First-principles data

| Crystal | Symmetry | Functional | Remark | Result |
|---|---|---|---|---|
| ScMoSnN | No. 164 | PBEsol+DMFT | - | calculated electronic band gap 0.00 eV |
| MnCr7 | I4/mmm | r2SCAN | doubtful | V/N 13.2 Å³/atom |